Computed values

Crystal; Space group; Functional; Remark; Calculated band gap [eV]; expt.
cubic CsAlO2 (caesium aluminate); Fd-3m; G0W0 with spin-orbit coupling; -; 7.44; -
PbSn7O16; P2; hybrid DFT (HSE06); -; 2.65; -
tetragonal ZnCoSe2; P-4m2; hybrid DFT (HSE06); -; 3.11; -
zinc-blende ZnS; F-43m; G0W0 with spin-orbit coupling; -; 3.71; band gap 3.66 eV (zincblende, 300 K)
monoclinic NdNOF4; P21/m; r²SCAN+rVV10; 4f levels left out; 3.47; -
orthorhombic Hg3FeS4; Pmm2; hybrid DFT (HSE06); -; 0.97; -
hexagonal PbCoGeO4; P63; r²SCAN+U; -; 3.09; -
monoclinic SrHg3Ti4O12; C2/m; hybrid DFT (HSE06); -; 2.99; -
hexagonal AgI (silver monoiodide); P63mc; hybrid DFT (HSE06); -; 2.50; AgI (phase not stated): band gap 2.8 eV (direct)
rhombohedral AgBiTi2O6; R3; hybrid DFT (HSE06); -; 3.81; -
monoclinic ordered Ge0.75Si0.25O2; P21/c; evGW0; -; 5.52; -
tetragonal K10Zn4Ge4Se3S14; I-4m2; hybrid DFT (HSE06); -; 2.89; -
orthorhombic SiC2 (silicon dicarbide); Pbam; r²SCAN+rVV10; -; 0.00; -
tetragonal BeCl2 (beryllium dichloride); P-4m2; hybrid DFT (HSE06); -; 6.64; -
trigonal Cs2PbF6; P-3m1; r²SCAN0; -; 7.28; -
tetragonal Pd6PH3; P4mm; DFT (r2SCAN); -; 0.00; -